Calculated properties

- Si3N4 on the polar faces of Al0.25Ga0.75N, Ga atom (bonded to 4 N at 1.91 to 1.94 Å; 1.9 Å from the defect's centre; 1.5 Å into the Al0.25Ga0.75N from the interface at the N face (000-1) of Al0.25Ga0.75N) at an N dangling bond (backed by three Ga) (charge 0; spin moment 1 μB; 1.0 Å into the Al0.25Ga0.75N from the interface at the N face (000-1) of Al0.25Ga0.75N) in a stack: HSE06 ΔSCF (remark: atoms' shifts narrowly missed their lab check; one small model of the interface; the mean of any spin-split line) Ga 2p CLS vs. the mean BE in the defect-free Al$_{0.25}$Ga$_{0.75}$N interior 0.29 eV
- europium-doped Hf$_{0.5}$Zr$_{0.5}$O$_2$, antipolar orthorhombic phase (Pbca), 12.5% of cation sites doped, 3.12% of oxygen sites vacant as compensation, no applied stress, one SQS realization with cell contents Hf$_{14}$Zr$_{14}$Eu$_4$O$_{62}$: HSE06 on r2SCAN+rVV10 geometries (remark: not checked against measurements; 4f levels left out) calculated energy gap (counting any defect levels) 5.3 eV
- an extra Y atom in silicon-rich hydrogenated amorphous silicon nitride (SiN:H) with 13% H, charge +1, mean over cells: PBEsol on r2SCAN geometries (remark: not checked against measurements; the glass is a bond-switching model) activation barrier for moving 10 Å from the ground-state site 3.06 eV
- aqueous cleavage of the Si-O bond of Si(C$_6$H$_5$)(OH)$_2$-OSiH$_3$ (a cluster model of a low-k film or a silane's monolayer) by acid hydrolysis with H$_3$O⁺, 1 M etchant, 3 more waters treated explicitly, direct channel with no intermediate adduct, distinct from the lowest-lying path found: ωB97M-V/SMD//B3LYP-D4 (remark: this method missed its lab check; probably too high, as the hydronium must stay beside the bond) Gibbs energy of activation at 25 °C taken as the largest increase from the reactants or any preceding minimum 90.3 kJ mol⁻¹